{"formula": "orthorhombic CaIn4Sn", "sg": "Cmcm", "xc": "r2SCAN", "In 5s electron count per atom (filled states)": 1.3, "centre of gravity of the occupied In 5s states with respect to the Fermi energy [eV]": -5.13, "In 5p electron count per atom (filled states)": 2.0, "centre of gravity of the occupied In 5p states with respect to the Fermi energy [eV]": -3.14, "Sn 5s electron count per atom (filled states)": 1.6, "centre of gravity of the occupied Sn 5s states with respect to the Fermi energy [eV]": -6.52}
{"formula": "monoclinic MnV3O9", "sg": "C2/c", "xc": "r2SCAN+U", "Mn 3d electron count per atom (filled states)": 4.8, "Mn 3d-band center vs. VBM (occupied states) [eV]": -3.71, "V 3d electron count per atom (filled states)": 2.9, "V 3d-band center vs. VBM (occupied states) [eV]": -4.12, "O 2p electron count per atom (filled states)": 4.8, "O 2p-band center vs. VBM (occupied states) [eV]": -3.16}